## tetragonal Sr₂TiNbO₆ [P4/mmm], +2.25% biaxial strain parallel to (001), zero out-of-plane strain
MACE-MPA-0 (machine-learned potential) results
E_strained − E_unstrained: 15.93 meV/atom
mean in-plane stress (negative in compression): 8.219 GPa

## beta-Sn₃N₄ [P6₃/m], ε_[0001] = -0.75%, uniaxial
GGA-PBE results
E_strained − E_unstrained: 0.609 meV/atom
uniaxial stress σ (positive in tension): -1.538 GPa

## orthorhombic ordered W₀.₅Mo₀.₅N [Pmm2], under uniaxial strain of -3.6% in the [001] direction, other dimensions fixed
MACE-MPA-0 (machine-learned potential) results
E_strained − E_unstrained: 30.70 meV/atom
uniaxial stress σ (positive in tension): -29.64 GPa

## monoclinic In₃PAsSb [Cm], (001) in-plane biaxial strain of -1.2%
GGA-PBE results
E_strained − E_unstrained: 2.233 meV/atom
mean in-plane stress (negative in compression): -0.980 GPa

## orthorhombic GaAlNP [Pmm2], ε_[100] = -1%, uniaxial
TPSS results
remark: doubtful: it includes the strain energy of another functional's geometry
E_strained − E_unstrained: 0.392 meV/atom

## monoclinic ordered Si₀.₅Ge₀.₅ [Cm], (001) in-plane biaxial strain of +1.2%
Tersoff (force field) results
E_strained − E_unstrained: 3.211 meV/atom
mean in-plane stress (negative in compression): 1.983 GPa

## monoclinic NbV₃O₈ [P2/m], [100], [010] shear strain component = +2.4%
MACE-MPA-0 (machine-learned potential) results
E_strained − E_unstrained: 1.563 meV/atom
shear stress σs: 1.891 GPa

## orthorhombic ordered VSe₀.₅S₀.₅ [Pmmn], +1.6% biaxial strain parallel to (010), zero out-of-plane strain
GGA-PBEsol results
remark: doubtful
E_strained − E_unstrained: 6.172 meV/atom

## monoclinic B₆N₅P [Cm], (010) in-plane biaxial strain of -1%
MACE-MPA-0 (machine-learned potential) results
E_strained − E_unstrained: 2.896 meV/atom
mean in-plane stress (negative in compression): -6.749 GPa

## WMo3S3Se5 [P3m1], -2.4% biaxial strain in the (0001) plane
PBE+D3(BJ) results
E_strained − E_unstrained: 18.03 meV/atom
mean in-plane stress (negative in compression): -6.471 GPa

## TiSnSSe₃, two-dimensional crystal, -2% uniaxial strain along the shortest lattice vector
PET-OMAD-S (machine-learned potential) results
E_strained − E_unstrained: 2.734 meV/atom
in-plane uniaxial stress (+ tensile, − compressive): -1.161 N/m

## BiSbSeTe2 [C2/m], +3% biaxial strain in the (100) plane, other dimensions held
PBE+D3 results
E_strained − E_unstrained: 16.47 meV/atom
mean in-plane stress (negative in compression): 2.484 GPa